Calculations on interstitial W in zinc-blende GaAs (F-43m) with r2SCAN with HSE06 band edges (remark: a lower state may be missing; spin-orbit coupling matters here, and is left out; less sure for a partly filled d or f shell) yield a transition level ε(2+/+) measured from the VBM of 0.40 eV, a transition level ε(2+/+) measured down from the CBM of 0.96 eV, a transition level ε(+/0) measured from the VBM of 0.83 eV and a transition level ε(+/0) measured down from the CBM of 0.53 eV.
With r2SCAN+rVV10, we obtain for octafluorocyclobutane adsorbed on bare NiSi(010), in the setting Pnma, whose b is the shortest axis (undissociated, 0.89 molecules/nm²) (remark: not checked against measurements; the thin slab distorts; the surface is metastable, as it has a lower form; at best metastable, as a reacted form is lower in r2SCAN+rVV10) an adsorption energy E_ads (negative = exothermic) of -0.38 eV.
Calculations on the gas-phase reaction HfI(OMe)3 → HfI(OMe)2 + OMe with a collision-limit estimate on PBE0-D3(BJ) (remark: not checked against measurements) yield an upper limit of log10 k∞ (k∞ in s⁻¹) at 200 °C of -33.0, an upper limit of log10 k∞ (k∞ in s⁻¹) at 300 °C of -23.8 and an upper limit of log10 k∞ (k∞ in s⁻¹) at 400 °C of -17.3.
Calculations on the reaction O-[C3H9Si]* + MoCl5 → O-MoCl4* + [C3H9Si]Cl at a full inhibitor layer of (dimethylamino)trimethylsilane (bound by SiMe3(NMe2) + H* → SiC3H9* + C2H7N; 3.0 per nm²) on hydroxylated monoclinic ZrO2(-111), with 4.5 bridging OH per nm² (1.33 nm² cell, gas at 10 Pa) with transition-state theory on rev-vdW-DF2//r2SCAN+rVV10 (remark: not checked against measurements; a higher saddle may lie on the way; a surface atom is drawn up, over an unknown barrier; an unconfirmed saddle; other bonds change too; with estimated vibrations) yield a log10 of the site-normalized net reaction rate in s⁻¹ at 250 °C, with competing channels neglected of -4.4, a log10 of the site-normalized net reaction rate in s⁻¹ at 400 °C, with competing channels neglected of -3.6 and a log10 of the site-normalized net reaction rate in s⁻¹ at 550 °C, with competing channels neglected of -3.0.